crystal, space group, functional, total magnetic moment per atom [μB/atom]
spinel CuRh2Se4, -, r2SCAN, 0.00
GaGeS3, R-3, r²SCAN+rVV10, 0.00
NaNbN2, R-3m, r²SCANh, 0.00
SrIn2Se2, R-3m, r²SCAN+rVV10, 0.00
LiSn, P2/m, r2SCAN, 0.00
Tl2Bi, P-62m, r2SCAN, 0.00
Ra3SnSe3S, R3m, r²SCAN+rVV10, 0.00
Li2InSn, F-43m, PBE, 0.00
Sc2CuAl, Fm-3m, r2SCAN, 0.00
ullmannite nickel antimony sulfide, -, r²SCAN+rVV10, 0.00
InSn8, Imma, r²SCAN+rVV10, 0.00
SrAg2ZrF8, I4/mmm, r2SCAN, 0.00
NaGaOSe, Pmc2_1, r²SCAN+rVV10, 0.00
Sr2AlSbO6, Fm-3m, r2SCAN, 0.00
Li2PbSiS4, I-42m, r2SCAN, 0.00
ZnGeClF3, Pmn21, r²SCAN+D4, 0.00
PtSi2As2, P2_1, r2SCAN, 0.00
α-lithium oxide, -, HSE06, 0.00
Cu2IBr, I-42d, r²SCAN+rVV10, 0.00
LiTc3Pt2, P-6m2, r2SCAN, 0.00
LaNiGa2, Cmcm, r2SCAN, 0.00
Ca4MgSi2N6, Fddd, r2SCAN, 0.00
Ba2PtHg, Fm-3m, r2SCAN, 0.00
Li2AgBr3, P-3m1, r2SCAN, 0.00